Calculated properties

| Formula | Space group | Case | measured | Method | Result |
|---|---|---|---|---|---|
| bcc Cr | - | - | shear modulus 117 GPa (bcc), Young's modulus 277 GPa, C11 339.8 GPa (bcc, 298 K), C12 66 GPa (single crystal) | r2SCAN meta-GGA | average DOS within approximately ±0.2 eV of the Fermi level 0.616 states/eV per atom; average Fermi velocity 5.670 10⁵ m/s; Hill-averaged shear modulus GH 131.7 GPa; Hill-averaged Young's modulus 342.4 GPa; single-crystal elastic constant C11 550.4 GPa; single-crystal elastic constant C12 152.4 GPa |
| Al1 In1 Sb2 | Pmn2_1 | biaxially strained by -0.75% in the (100) plane | - | DFT (PBEsol) | maximum first-shell In–neighbour separation r_max 2.810 angstrom; out-of-plane strain ε⊥ for the (100) orientation 0.564 % |
| fcc Ni | - | - | shear modulus 77 GPa (annealed), Young's modulus 210 GPa (fcc), C11 246.5 GPa (fcc), C12 152 GPa (fcc, single crystal), C44 118 GPa (fcc, single crystal), Poisson's ratio 0.312 (fcc) | CHGNet 0.3.0 (machine-learned potential) | Hill-averaged shear modulus GH 68.72 GPa; Hill-averaged Young's modulus 186.4 GPa; single-crystal elastic constant C11 268.6 GPa; single-crystal elastic constant C12 189.8 GPa; single-crystal elastic constant C44 99.71 GPa; VRH Poisson's ratio 0.356 |
| Al1 Ga1 | R-3m | sheared by +1.5% between the [1-100] and [0001] axes | - | DFT (PBEsol) | average DOS within approximately ±0.2 eV of the Fermi level 0.411 states/eV per atom; average Fermi velocity 14.07 10⁵ m/s; strain energy 0.106 meV/atom; σ_shear 0.091 GPa |